Simulation summary

Formula & Symmetry & System & Method & Remark & Result \\
\hline
WMo2 & P-1 & -1.5% (010) biaxial strain & PET-MAD-S 1.6 (machine-learned potential) & - & softest optical mode frequency at q = 0 (negative if unstable) 102.6 cm⁻¹ \\
W2RhC & P63/mmc & - & r2SCAN & - & crystallographic density D_x 15.42 g/cm^3; mean distance to the closest neighbouring atom 2.261 Å; length of lattice vector a 3.019 Å; unit-cell parameter c 13.17 Å; mean bond length between the W site and its 3 nearest neighbours 2.099 Å \\
ZrCuZn2 & F-43m & - & HSE06 & doubtful: it includes the strain energy of another functional's geometry & formation energy from the elements -0.22 eV/atom \\
MgAg2GeS4 & I-42m & - & PBEsol & - & harmonic mean of the directional hole effective masses 0.376 m₀; VRH shear modulus G 17.11 GPa; VRH-averaged elastic modulus E 47.18 GPa; single-crystal elastic constant C11 78.17 GPa; single-crystal elastic constant C12 58.85 GPa \\
Ga2AlP2As & Cm & +1.6% uniaxial strain along [100] & PBEsol & - & softest optical mode frequency at q = 0 (negative if unstable) 64.19 cm⁻¹ \\
Ta5NbN6 & I4/mmm & - & r2SCAN & - & formation energy from the elements -0.82 eV/atom \\
Rb2CdF2I2 & I4/mmm & -1.5% (001) biaxial strain & PBEsol & without LO-TO splitting & ω_max(Γ) 233 cm⁻¹ \\
CsZnGaF6 & P312 & on the lattice of CsZnAlF6 & PBEsol & - & softest optical mode frequency at q = 0 (negative if unstable) 61.41 cm⁻¹; ε_∞ (isotropic average) 2.164; directionally averaged long-wavelength refractive index 1.471; refractive index difference n_e − n_o -0.018 \\
InSbS3 & C2/m & - & HSE06+D3(BJ) & - & volume per atom 23.1 A^3/atom \\
Sn6STe5 & P-3m1 & - & LDA & - & softest optical mode frequency at q = 0 (negative if unstable) 16.17 cm⁻¹ \\
GdSiO & C2/m & - & r2SCAN & - & formation energy from the elements -2.29 eV/atom \\
Ga3BP3Sb & Amm2 & - & PET-OMat-S (machine-learned potential) & - & bulk modulus K 76 GPa \\
InAl3N3Sb & Pm & - & PBEsol & without LO-TO splitting & ω_max(Γ) 758 cm⁻¹ \\
Ca2SF2 & P-3m1 & sheared by +3% between the [0001] and [1-100] axes & HSEsol & - & calculated lowest direct bandgap 4.652 eV; strain energy 2.470 meV per atom; τ 1.558 GPa \\
SrLa & P-6m2 & with the lattice vectors of CaLa & HSE06 & - & N(E) within ~0.2 eV of E_F 1.275 states/eV per atom; Fermi velocity averaged over the Fermi surface 2.700 10⁵ m/s \\
BaN6 & P21/m & - & vdW-DF & - & volume per atom 17.5 A^3/atom \\